With r2SCAN, we obtain for Nb9Fe2Ru (C2/m, No. 12) (+2% biaxial strain in the (001) plane, other dimensions held) a near-Fermi-level density of states (DOS, window half-width ≈ 0.4 eV) of 0.721 states/eV per atom, an E_strained − E_unstrained of 17.63 meV/atom and an average in-plane normal stress (+ tensile, − compressive) of 8.272 GPa. With LDA, we obtain for Ba2Ga3Si (P6/mmm, No. 191) (-1% biaxial strain in the (11-20) plane) a near-Fermi-level density of states (DOS, window half-width ≈ 0.4 eV) of 0.485 states/eV per atom. Calculations on Au4Ca4BiSb3 (P-43m) with HSE06 yield a near-Fermi-level density of states (DOS, window half-width ≈ 0.4 eV) of 0.042 states/eV per atom, a Voigt–Reuss–Hill shear modulus of 30.46 GPa, a Hill Young's modulus E_H of 78.29 GPa, a maximum zone-centre vibrational frequency of the computational cell of 202.8 1/cm, an alloy formation enthalpy from the F-43m parent compounds AuCaBi and AuCaSb of 1.942 meV/atom and a ν_VRH of 0.285. With HSE06, we obtain for Ni5PtB6 (Cm) a near-Fermi-level density of states (DOS, window half-width ≈ 0.4 eV) of 0.148 states/eV per atom. With r2SCAN, we obtain for IrRh3In4 (Im-3m, No. 229) a near-Fermi-level density of states (DOS, window half-width ≈ 0.4 eV) of 0.448 states/eV per atom, a maximum zone-centre vibrational frequency of the computational cell of 206.7 1/cm and an alloy formation enthalpy from the Pm-3m parent compounds RhIn and IrIn of -6.895 meV/atom. With PBEsol, we obtain for CaRu2S4O2 (C2, No. 5) a near-Fermi-level density of states (DOS, window half-width ≈ 0.4 eV) of 0.640 states/eV per atom and a maximum zone-centre vibrational frequency of the computational cell of 540.5 1/cm. With optB86b-vdW, we obtain for MnFeNi4Cu2N2 (I4/mmm, No. 139) (remark: not the ground state) a near-Fermi-level density of states (DOS, window half-width ≈ 0.4 eV) of 0.899 states/eV per atom, a spin polarisation near the Fermi level of -31.24 % and a maximum local spin moment of 3.046 μ_B. Calculations on Ti2MnFePt4 (Cmmm) with BEEF-vdW yield a near-Fermi-level density of states (DOS, window half-width ≈ 0.4 eV) of 0.745 states/eV per atom, a spin polarisation near the Fermi level of -43.85 %, a maximum local spin moment of 3.400 μ_B and an alloy formation enthalpy from the I4/mmm parent compounds TiFePt2 and TiMnPt2 of 2.663 meV/atom. Calculations on MnIr3 (P4/mmm, No. 123) (+2.25% biaxial strain in the (110) plane) with LDA (remark: not the ground state) yield a near-Fermi-level density of states (DOS, window half-width ≈ 0.4 eV) of 1.081 states/eV per atom and a maximum local spin moment of 2.149 μ_B. Calculations on In3N2P (P3m1, No. 156) (+1% uniaxial strain along [11-20]) with r2SCAN yield a near-Fermi-level density of states (DOS, window half-width ≈ 0.4 eV) of 0.064 states/eV per atom, an E_strained − E_unstrained of 0.626 meV/atom and a uniaxial stress (tension positive) of 1.100 GPa. With optB88-vdW, we obtain for antiperovskite Sc3InN (Pm-3m) a near-Fermi-level density of states (DOS, window half-width ≈ 0.4 eV) of 0.484 states/eV per atom. With LDA, we obtain for Ta3Li2 (I4/mmm, No. 139) a near-Fermi-level density of states (DOS, window half-width ≈ 0.4 eV) of 0.724 states/eV per atom. With r2SCAN, we obtain for CuIr2Sn2 (C2/m, No. 12) a near-Fermi-level density of states (DOS, window half-width ≈ 0.4 eV) of 0.477 states/eV per atom and a maximum zone-centre vibrational frequency of the computational cell of 207.0 1/cm. With AM05, we obtain for Co2PtGa3 (P4/mmm, No. 123) a near-Fermi-level density of states (DOS, window half-width ≈ 0.4 eV) of 0.437 states/eV per atom. Calculations on Ti5S2Se6Te2 (P3m1) (+2% biaxial strain in the (0001) plane) with LDA yield a near-Fermi-level density of states (DOS, window half-width ≈ 0.4 eV) of 0.511 states/eV per atom, an E_strained − E_unstrained of 7.132 meV/atom and an average in-plane normal stress (+ tensile, − compressive) of 2.702 GPa. Calculations on LuScTiCo3 (C2/m) with r2SCAN (remark: doubtful) yield a near-Fermi-level density of states (DOS, window half-width ≈ 0.4 eV) of 0.414 states/eV per atom, a spin polarisation near the Fermi level of 34.61 %, a maximum local spin moment of 1.248 μ_B and an alloy formation enthalpy from the Cmmm parent compounds Sc2TiCo3 and Lu2TiCo3 of 7.840 meV/atom.